At the r2SCAN level, an O vacancy defect (Vac_O) in baddeleyite-type HfO2 (charge +2, on the O site with 3 Hf at 2.04 to 2.14 Å) (remark: such values missed their lab check) shows a ΔEB(O 1s) w.r.t. perfect bulk (initial-state approx., 1 atom, 2.1 Å from defect center) of 0.94 eV, a ΔEB(O 1s) w.r.t. perfect bulk (initial-state approx., 1 atom, 2.4 Å from defect center) of 0.74 eV, a ΔEB(O 1s) w.r.t. perfect bulk (initial-state approx., 1 atom, 2.5 Å from defect center) of 0.64 eV, an initial-state O 1s BE shift vs. pristine bulk (one atom at 2.7 Å from the defect center, lower-valued of 2 distinct environments there) of 0.43 eV, an oxygen 1s initial-state chemical shift in binding energy, referenced to the perfect lattice and averaged over the 2 atoms in the higher-valued of 2 distinct sets lying 2.7 Å from the centre of the defect of 0.55 eV and an initial-state O 1s BE shift vs. pristine bulk (one atom at 2.9 Å from the defect center, lower-valued of 2 distinct environments there) of 0.39 eV.
According to r2SCAN, a F-for-O substitution (F_O) in alpha-quartz SiO2 (No. 154) (charge -1) (remark: such values missed their lab check) has a ΔEB(O 1s) w.r.t. perfect bulk (initial-state approx., 1 atom, 2.2 Å from defect center) of -1.56 eV, a ΔEB(O 1s) w.r.t. perfect bulk (initial-state approx., 1 atom, 2.4 Å from defect center) of -1.54 eV, a ΔEB(O 1s) w.r.t. perfect bulk (initial-state approx., 1 atom, 2.6 Å from defect center) of -1.02 eV, a ΔEB(O 1s) w.r.t. perfect bulk (initial-state approx., 1 atom, 2.9 Å from defect center) of -1.86 eV, an initial-state O 1s BE shift vs. pristine bulk (one atom at 3.1 Å from the defect center, lower-valued of 2 distinct environments there) of -1.00 eV and an oxygen 1s initial-state chemical shift in binding energy, referenced to the perfect lattice and averaged over the 2 atoms in the higher-valued of 2 distinct sets lying 3.1 Å from the centre of the defect of -0.81 eV.